{"compound": "YNiRh2B", "space_group": "P4/mmm", "method": "r2SCAN", "second-order elastic constant C11 [GPa]": 346, "second-order elastic constant C12 [GPa]": 121, "second-order elastic constant C13 [GPa]": 106, "second-order elastic constant C33 [GPa]": 316, "second-order elastic constant C44 [GPa]": 62.4, "second-order elastic constant C66 [GPa]": 76.8}